DFT results

## SrSi6N8 (Imm2), C substituting for N (site 1 of 3), 6.25% C
DFT-PBEsol results
a-axis lattice constant: 7.844 angstrom
unit-cell parameter b: 9.403 angstrom
lattice parameter c: 4.829 angstrom
mean distance between the dopant and its 2 nearest neighbours: 1.783 angstrom
change in average atomic volume: 0.867 %